Computed values

K2NaNbSe4 (I-42m), (100) surface, 12.0 Å film by HSE06 -> surface energy σ 0.17 J/m^2
Hf1 N2 Zr1 (Pmmn), (001) surface, 16.3 Å film by r2SCAN -> surface energy σ 2.14 J/m^2
Ag2 Al1 Mn2 S6 (C2/m), (010) surface, 15.2 Å film by PET-OMat-S (machine-learned potential) -> surface energy σ 0.42 J/m^2
Al2 Ir2 La1 (P4/nmm), (100) surface, 8.5 Å film by MS-B86bl (remark: doubtful: it includes the strain energy of another functional's geometry) -> surface energy σ 1.61 J/m^2
ZrTa4C5 (I4/mmm), (110) surface, 9.0 Å film by PET-OMAD-S (machine-learned potential) -> surface energy σ 1.61 J/m^2
Ti2Nb3N5 (C2/m), (001) surface, 9.7 Å film by PBEsol -> surface energy σ 2.05 J/m^2
Cr1 La1 S3 (Pnma), (010) surface, 5.7 Å film by r2SCAN -> surface energy σ 1.01 J/m^2
Al2 Ni2 Y1 (I4/mmm), (100) surface, 6.0 Å film by HSE06 (remark: doubtful: it includes the strain energy of another functional's geometry) -> surface energy σ 1.59 J/m^2
Al5 Fe1 (Pmma), (001) surface, 6.9 Å film by HSE06 (remark: doubtful: it includes the strain energy of another functional's geometry) -> surface energy σ 1.34 J/m^2
Co1 Cu4 Ni5 (P4/mmm), (110) surface, 5.2 Å film by HSE06 (remark: doubtful: it includes the strain energy of another functional's geometry) -> surface energy σ 1.10 J/m^2
TiMoTaC3 (C2/m), (010) surface, 9.3 Å film by PBEsol -> surface energy σ 3.59 J/m^2
Hf7 Zr3 (Immm), (100) surface, 9.6 Å film by HSE06 (remark: doubtful: it includes the strain energy of another functional's geometry) -> surface energy σ 1.77 J/m^2
Ca2 Mg1 Sr2 (I4/mmm), (110) surface, 5.9 Å film by optB88-vdW (remark: doubtful: it includes the strain energy of another functional's geometry) -> surface energy σ 0.46 J/m^2
C1 P1 Sc3 (Cmcm), (110) surface, 6.6 Å film by HSE06 (remark: doubtful: it includes the strain energy of another functional's geometry) -> surface energy σ 1.68 J/m^2
Al1 In4 P1 Sb4 (Imm2), (100) surface, 8.9 Å film by r²SCAN+SOC (remark: doubtful: it includes the strain energy of another functional's geometry) -> surface energy σ 0.44 J/m^2
Ca2 Cl2 Cu1 O2 (I4/mmm), (100) surface, 7.6 Å film by PBEsol -> surface energy σ 0.77 J/m^2
Ge1 Ni1 Si1 Ti1 (Pmn2_1), (100) surface, 5.8 Å film by MS1 (remark: doubtful: it includes the strain energy of another functional's geometry) -> surface energy σ 1.36 J/m^2
Ag1 Al2 Mn1 (P4/mmm), (110) surface, 9.8 Å film by WC (remark: doubtful: it includes the strain energy of another functional's geometry) -> surface energy σ 1.67 J/m^2
Cd2 Pb1 Se4 Zn1 (Cm), (010) surface, 8.5 Å film by PET-MAD-S 1.6 (machine-learned potential) -> surface energy σ 0.22 J/m^2
Ca1 Mg3 Sr2 (P4/mmm), (110) surface, 11.5 Å film by MACE-MPA-0 (machine-learned potential) -> surface energy σ 0.44 J/m^2
Y1 Zn1 Zr2 (P4mm), (110) surface, 9.3 Å film by HSE06 (remark: doubtful: it includes the strain energy of another functional's geometry) -> surface energy σ 1.30 J/m^2
Bi1 K2 Na1 (P6_3/mmc), (10-10) surface, 14.8 Å film by r²SCAN+SOC (remark: doubtful: it includes the strain energy of another functional's geometry) -> surface energy σ 0.47 J/m^2
As1 Cs2 F5 (I4mm), (100) surface, 13.2 Å film by PBEsol -> surface energy σ 0.16 J/m^2
Br1 Sb1 Sr2 (I4_1/amd), (101) surface, 11.6 Å film by r2SCAN -> surface energy σ 0.41 J/m^2
Au5 Hf1 Zn4 (P4/mmm), (110) surface, 8.8 Å film by r2SCAN -> surface energy σ 1.06 J/m^2
Bi1 C2 Ga1 Sc4 (P-6m2), (11-20) surface, 8.4 Å film by PBEsol -> surface energy σ 1.39 J/m^2
Hf1 N2 Sc1 (R-3m), (11-20) surface, 4.8 Å film by PBEsol -> surface energy σ 3.28 J/m^2
Sr2Ca2SbBiO (I4mm), (100) surface, 9.5 Å film by r²SCAN+rVV10 -> surface energy σ 1.05 J/m^2
Mg6Pd2Zn (P-3m1), (11-20) surface, 4.6 Å film by HISS (remark: doubtful: it includes the strain energy of another functional's geometry) -> surface energy σ 0.80 J/m^2
Au1 Ba2 P1 (R-3m), (11-20) surface, 13.9 Å film by WC (remark: doubtful: it includes the strain energy of another functional's geometry) -> surface energy σ 0.57 J/m^2
Ge1 Si2 Ti6 (P-62m), (10-10) surface, 17.8 Å film by PET-OMat-S (machine-learned potential) -> surface energy σ 2.15 J/m^2
Al1 Co2 Ga1 (Fm-3m), (110) surface, 8.0 Å film by r2SCAN (remark: doubtful: it includes the strain energy of another functional's geometry) -> surface energy σ 2.07 J/m^2